DFT results

MACE-MPA-0 (machine-learned potential) predicts that paraelectric NbLiO$_3$ has a relative energy vs. the R$\bar{3}$ polymorph of 19.34 meV atom⁻¹.